## rhombohedral-stacked WS2 bilayer in the AbA BcB configuration, with -1% biaxial strain applied, stacking notation starts at the bottom, capitals mark anions
rev-vdW-DF2 with spin-orbit coupling results
remark: not checked against measurements
Ev(Γ) vs. top-surface vacuum level: -5.649 eV
projected weight of the highest-energy valence band state on layer 1 from the bottom: 47 %
projected weight of the highest-energy valence band state on layer 2 from the bottom: 53 %
conduction-band minimum (CBM) located 0.53 of the way from Γ to K, measured from the upper-surface vacuum level: -4.314 eV
proportion of the conduction-band-edge state localised in layer 1 from the bottom: 61 %
proportion of the conduction-band-edge state localised in layer 2 from the bottom: 39 %

## amorphous phase of In-Ga-Zn-O with 1:3:6 cation stoichiometry, O atom (bonded to 1 Ga and 2 Zn; 3.20 Å from the defect) at interstitial H (charge -1; as H on metal; nearest metals Ga at 1.6 Å, Zn at 2.1 Å, In at 2.7 Å, Zn at 3.2 Å and Ga at 3.3 Å)
DFT (r2SCAN) results
remark: not checked against measurements; a learned potential made the glass; usually not the lowest form at this charge; includes a lasting rearrangement of the glass; without the cell's charged background, about 0.2 eV higher per unit of positive charge; with the core hole its sign may differ
O 1s BE shift (initial state only) vs. mean O BE of the defect-free film: -0.42 eV
initial-state O 1s core-level shift (CLS) from the same atom's binding energy in the pristine structure: -0.26 eV

## an O vacancy with added N near the interface of amorphous SiO2 on amorphous InGaZnO4 (model 2), 0.5 Å into the amorphous SiO2 from interface 2
hybrid DFT (HSE06) results
remark: one site in one model
total spin magnetic moment (q = +1): 0.00 Bohr magnetons
shortest bond distance from the N atom, to a neighbouring O, charge state +1: 1.531 angstrom
IAO charge of the N atom, charge state +1: -0.92 e

## aluminum nitride (AlN) in P63mc, #186, ordered Y-for-Al substitution (1 per 8 Al sites), hexagonal wurtzite, P3m1-symmetric Al7YN8 cell with no net charge, shear deformation in the (10-10)[-12-10] system, otherwise stress-free
DFT (r2SCAN) results
normal strain εn across the shear plane at γ = 21%: 3.0 %
normal strain εn across the shear plane at γ = 24.5%: 3.5 %
normal strain εn across the shear plane at γ = 28%: 4.0 %